Relaxed structures from a DFT study of Y on Hf's site next to interstitial Cu in HfO2 (P21/c)

They can include metastable forms, forms that only their symmetry keeps from distorting, and reference structures, such as a clean host or a free molecule. Many lattices were held, and may come from another functional. Learned potentials proposed many of the starting structures, and made any amorphous part.

A supercell with the defect (1 Cu, 47 Hf, 96 O and 1 Y atoms, charge -1, net moment 1 μB), relaxed in HSE06:
145
Lattice="-4.2489 10.3633 -5.2169 4.2489 10.3633 5.2169 11.0918 -5.1816 -5.2374" pbc="T T T"
Hf 7.725 5.402 -8.936
O 6.178 6.558 -7.968
O 6.585 3.932 -7.812
O 6.622 9.06 -7.737
O 8.524 0.766 -7.07
O 8.483 6.07 -7.054
O 8.467 11.232 -7.061
O 3.355 6.073 -7.046
Hf 5.071 4.992 -6.776
Hf 5.055 10.134 -6.718
Y 7.295 2.413 -6.333
Hf 2.181 7.561 -6.299
Hf 7.297 7.566 -6.336
O 9.099 -1.866 -6.155
O 3.909 3.46 -6.051
O 9.127 3.521 -5.972
O -1.211 8.627 -6.014
O 3.879 8.66 -5.975
O 9.011 8.659 -6.036
O 10.87 -3.948 -5.354
O 10.923 1.316 -5.373
O 5.725 6.486 -5.36
O 10.851 11.617 -5.368
O 5.642 1.203 -5.258
O 0.625 6.439 -5.346
O 10.85 6.458 -5.348
O 0.63 11.607 -5.313
O 5.722 11.624 -5.343
O 6.14 4.012 -5.091
O 1.092 9.102 -5.092
O 6.205 9.123 -5.12
Cu 9.197 0.267 -4.532
O 2.931 6.906 -4.421
O 8.036 6.912 -4.442
O -2.148 12.056 -4.435
O 2.927 12.107 -4.398
O 8.033 12.081 -4.443
O 8.009 1.776 -4.255
Hf 9.787 -2.345 -4.22
Hf 9.759 7.992 -4.153
Hf 9.76 13.171 -4.157
Hf 4.64 2.821 -4.149
Hf 9.795 2.915 -4.128
Hf -0.471 7.985 -4.125
Hf 4.648 7.994 -4.137
Hf -0.467 13.166 -4.143
Hf 4.656 13.178 -4.149
Hf 11.971 0.197 -3.739
Hf 1.765 5.392 -3.713
Hf 6.852 5.422 -3.708
Hf 12.014 5.416 -3.714
Hf 1.76 10.584 -3.691
Hf 6.875 10.581 -3.702
Hf 12 10.563 -3.7
Hf 6.872 15.775 -3.72
Hf 6.724 0.212 -3.63
O 3.489 4.335 -3.431
O 8.59 4.367 -3.418
O -1.647 9.48 -3.396
O 3.478 9.505 -3.414
O 8.572 9.478 -3.419
O 3.486 14.697 -3.439
O 8.542 14.659 -3.433
O 8.401 -1.039 -3.285
O 10.373 11.653 -2.794
O 5.248 1.362 -2.675
O 10.397 1.351 -2.738
O 0.218 6.515 -2.743
O 5.303 6.523 -2.731
O 10.421 6.519 -2.738
O 0.207 11.716 -2.722
O 5.307 11.702 -2.737
O 5.301 16.89 -2.736
O 0.728 3.812 -2.564
O 5.731 -1.329 -2.477
O 5.792 3.852 -2.497
O 10.898 3.861 -2.513
O 0.674 9.037 -2.497
O 5.784 9.031 -2.508
O 10.895 9.017 -2.514
O 0.674 14.221 -2.497
O 5.78 14.212 -2.522
O 2.487 0.829 -1.812
O 7.564 0.841 -1.765
O 2.507 6.039 -1.814
O 12.714 6.001 -1.821
O 7.605 6.062 -1.804
O 2.493 11.222 -1.798
O 7.608 11.228 -1.816
O 2.498 16.407 -1.808
Hf -0.843 4.932 -1.578
Hf 4.188 -0.219 -1.497
Hf 4.223 4.961 -1.535
Hf 9.325 4.982 -1.531
Hf -0.875 10.171 -1.524
Hf 4.223 10.155 -1.535
Hf 9.341 10.154 -1.535
Hf -0.903 15.333 -1.532
Hf 4.223 15.332 -1.546
Hf 1.34 2.365 -1.106
Hf 6.431 2.386 -1.073
Hf 11.552 2.37 -1.105
Hf 11.564 7.542 -1.11
Hf 1.357 7.567 -1.097
Hf 6.437 7.566 -1.09
Hf 6.445 12.746 -1.106
Hf 1.329 12.751 -1.088
Hf 1.315 17.911 -1.084
O 3.097 3.417 -0.842
O 13.273 3.446 -0.832
O 8.16 3.459 -0.823
O 3.079 8.633 -0.816
O 8.157 8.644 -0.814
O 3.064 13.806 -0.844
O 4.88 6.433 -0.122
O 9.971 6.438 -0.126
O 4.878 11.617 -0.134
O 0.414 3.861 0.05
O 5.36 3.927 0.116
O 10.463 3.931 0.086
O 0.321 9.144 0.129
O 5.364 9.111 0.102
O 10.474 9.092 0.106
O 0.235 14.284 0.109
O 5.364 14.299 0.07
O 0.244 19.457 0.091
O 2.093 6.895 0.798
O 7.169 6.917 0.802
O 12.305 6.886 0.756
O 2.079 12.093 0.794
O 7.149 12.118 0.805
O 2.059 17.267 0.807
Hf 3.792 7.982 1.078
Hf 8.888 7.985 1.066
Hf 3.814 13.16 1.055
Hf 6.004 5.397 1.521
Hf 6.012 10.576 1.511
O 2.646 14.657 1.741
O 2.611 4.3 1.801
O 2.635 9.498 1.794
O 7.735 9.508 1.789
O 4.441 6.513 2.488
O 4.437 11.682 2.482
O 4.931 9.016 2.709
Hf 3.364 10.138 3.686
